At the DFT (PBEsol) level, Li2NiIn in F-43m shows an E_f of -0.21 eV/atom.